DFT results

low-density amorphous structure of InGaZnO4 at 4.75 grams per cubic centimetre, O atom (neighbours Ga at 1.88 Å (which has 4 O), In at 2.03 Å (5 O), In at 2.11 Å (3 O); 3.15 Å from the defect) at an O vacancy (charge 0; the missing O was bonded to 1 In and 2 Ga; nearest metals In at 1.6 Å, Ga at 1.6 Å, Ga at 2.5 Å, Ga at 3.3 Å and Ga at 3.6 Å)
functional: r²SCAN
remark: not checked against measurements; a learned potential made the glass; includes a lasting rearrangement of the glass; with the core hole its sign may differ
initial-state oxygen 1s core-electron binding energy minus its mean value in the film without defects: -0.37 eV
initial-state O 1s core-level shift (CLS) from the same atom's binding energy in the pristine structure: -0.81 eV